Sn-doped antipolar orthorhombic Pbca HfO2 with 25% of the cation sites occupied by Sn, cell and ions relaxed to zero stress, single Hf24Sn8O64 SQS cell; DFT (LDA) (remark: not checked against measurements); shortest axis of the pseudocubic unit cell: 4.955 Å; length of the middle pseudocubic axis: 5.009 Å; longest cell edge in the pseudocubic setting: 5.172 Å
polar orthorhombic (Pca21) Hf0.5Zr0.5O2 with Al on 6.25% of the cation sites and compensating vacancies on 1.56% of the O sites, εxx = εyy = +2% referred to the polar phase's (111) plane, this phase's own lowest-energy orientation, one SQS realization, Hf15Zr15Al2O63; r2SCAN+rVV10 (remark: not checked against measurements); shortest axis of the pseudocubic unit cell: 5.062 Å; length of the middle pseudocubic axis: 5.072 Å; longest cell edge in the pseudocubic setting: 5.273 Å
HfO2, tetragonal, S.G. P42/nmc, 6.25% of cation sites occupied by Ti, εxx = εyy = -2% referred to the polar phase's (111) plane, this phase's own lowest-energy orientation, one SQS realization, Hf30Ti2O64; r2SCAN+rVV10 (remark: not checked against measurements; the tetragonal cell is distorted, and is tetragonal only on average); shortest axis of the pseudocubic unit cell: 5.080 Å; length of the middle pseudocubic axis: 5.086 Å; longest cell edge in the pseudocubic setting: 5.248 Å
monoclinic (P21/c) ZrO2 with Ca on 3.12% of the cation sites and Nb on 6.25% of the cation sites, stress-free, one quasi-random Zr29Nb2CaO64 cell; DFT-HSE06 (remark: not checked against measurements); shortest axis of the pseudocubic unit cell: 5.146 Å; length of the middle pseudocubic axis: 5.194 Å; longest cell edge in the pseudocubic setting: 5.322 Å
monoclinic (P21/c) ZrO2 with Ga on 3.12% and Sc on 3.12% of cation sites and compensating vacancies on 1.56% of O sites, cell and ions relaxed to zero stress, single Zr30GaScO63 SQS cell; r2SCAN+rVV10 (remark: not checked against measurements); shortest axis of the pseudocubic unit cell: 5.134 Å; length of the middle pseudocubic axis: 5.213 Å; longest cell edge in the pseudocubic setting: 5.282 Å
yttrium–germanium co-doped tetragonal Hf0.5Zr0.5O2 (P42/nmc), on 12.5% and 6.25% of cation sites respectively, with 3.12% of O sites vacant as compensation, cell and ions relaxed to zero stress, single Hf13Zr13Y4Ge2O62 SQS cell; r2SCAN+rVV10 (remark: not checked against measurements); shortest axis of the pseudocubic unit cell: 5.085 Å; length of the middle pseudocubic axis: 5.117 Å; longest cell edge in the pseudocubic setting: 5.148 Å
P21/c Hf0.5Zr0.5O2 with 6.25% of the cations replaced by Er, charge-balanced by O vacancies at 1.56% site concentration, εxx = εyy = 0% referred to the polar phase's (001) plane, this phase's own lowest-energy orientation, one SQS realization, Hf15Zr15Er2O63; DFT-PBEsol (remark: not checked against measurements); shortest axis of the pseudocubic unit cell: 5.049 Å; length of the middle pseudocubic axis: 5.252 Å; longest cell edge in the pseudocubic setting: 5.299 Å
monoclinic (P21/c) ZrO2 with Y on 6.25% and Ti on 3.12% of cation sites and compensating vacancies on 1.56% of O sites, cell and ions relaxed to zero stress, single Zr29Y2TiO63 SQS cell; DFT-r2SCAN (remark: not checked against measurements); shortest axis of the pseudocubic unit cell: 5.179 Å; length of the middle pseudocubic axis: 5.226 Å; longest cell edge in the pseudocubic setting: 5.335 Å
tetragonal (P42/nmc) HfO2 with Nd on 6.25% of the cation sites and compensating vacancies on 1.56% of the O sites, stress-free, one quasi-random Hf30Nd2O63 cell; DFT-r2SCAN (remark: not checked against measurements; the tetragonal cell is distorted, and is tetragonal only on average); shortest axis of the pseudocubic unit cell: 5.116 Å; length of the middle pseudocubic axis: 5.121 Å; longest cell edge in the pseudocubic setting: 5.165 Å
HfO2, tetragonal, S.G. P42/nmc, epitaxially strained to the (111) plane of the polar phase at 0% biaxial strain, in its own lowest-energy orientation; DFT-PBEsol (remark: not checked against measurements); shortest axis of the pseudocubic unit cell: 5.042 Å; length of the middle pseudocubic axis: 5.043 Å; longest cell edge in the pseudocubic setting: 5.175 Å
La/Si co-doped ZrO2 (12.5/6.25 cat.%, antipolar o-phase, Pbca) with 3.12% of its O sites vacant for charge balance, cell and ions relaxed to zero stress, single Zr26La4Si2O62 SQS cell; DFT-r2SCAN (remark: not checked against measurements); shortest axis of the pseudocubic unit cell: 5.114 Å; length of the middle pseudocubic axis: 5.176 Å; longest cell edge in the pseudocubic setting: 5.322 Å
antipolar orthorhombic HfO2 (space group Pbca) with substitutional scandium at 6.25% of cation sites, charge-compensating vacancies at 1.56% of O sites and uncompensated vacancies at another 3.12% of O sites, cell and ions relaxed to zero stress, single Hf30Sc2O61 SQS cell; DFT-r2SCAN (remark: not checked against measurements); shortest axis of the pseudocubic unit cell: 5.005 Å; length of the middle pseudocubic axis: 5.055 Å; longest cell edge in the pseudocubic setting: 5.218 Å